First-principles data

Within RPBE on r2SCAN geometries, Au dissolved in OsAl (Pm-3m, cubic) (chemical potentials bounded by the elemental phases or spontaneous vacancy formation, competing compounds not considered) (remark: the same calculation in r2SCAN missed its lab check; this route is in doubt) is found to have an equilibrium activation energy Q for diffusion via Os vacancies in the Os-rich limit, measured from its lowest-energy site of 3.96 eV, a Q (V_Al mechanism, equilibrium, Os-rich, from the most stable site) of 7.61 eV, a Q (V_Os mechanism, equilibrium, Al-rich, from the most stable site) of 3.23 eV and an equilibrium activation energy Q for diffusion via Al vacancies in the Al-rich limit, measured from its lowest-energy site of 9.78 eV.